Task: estimate the r2SCAN result for Sn4GeS2Se8 [P3m1] (remark: doubtful: it includes the strain energy of another functional's geometry).
Answer: formation energy -0.4 eV/atom

Q: What does rSCAN give for ZnCuSe₂ [Pmc2₁, orthorhombic] (remark: doubtful: it includes the strain energy of another functional's geometry)?
A: The formation energy is -0.5 eV/atom.

Task: estimate the PBEsol result for CrSi₂ [Fm3̄m, cubic].
Answer: formation energy 0.1 eV/atom
Measurements on CrSi2 (P6222) find a formation enthalpy of -23.1 kcal/mol (298 K).

Q: What does PBE+U give for Li3Mn2Ni2O8 [P-1]?
A: The formation energy is -1.8 eV/atom.